[DFT (r2SCAN)] HoV6Sn6 (space group P6/mmm): CIELAB lightness L* = 73, CIE 1976 a* coordinate = 2, b* = 3, CIELAB chroma C* = 3
[DFT (r2SCAN)] SrPdCuGa2 (space group P4/nmm): electron occupation of the 4p subshell per gallium atom = 2.5, occupied Ga 4p band centre relative to E_F = -2.54 eV
[DFT (r2SCAN)] CsLiCdF4 (space group P21/m): ΔH_f = -2.78 eV/atom
[r²SCAN+U] NH4VP2O7 (space group P21/c): average QTAIM atomic volume of N = 14.9 Å3, average QTAIM atomic volume of H = 2.5 Å3, average QTAIM atomic volume of V = 8.0 Å3, average QTAIM atomic volume of P = 2.8 Å3, average QTAIM atomic volume of O = 15.5 Å3